DFT results

oxygen on Mo(110), after 20 L of O2 at 450 K
functional: BEEF-vdW (VASP)
chemisorption energy of the last oxygen atoms added: -3.06 eV
mean adsorption energy of oxygen: -3.74 eV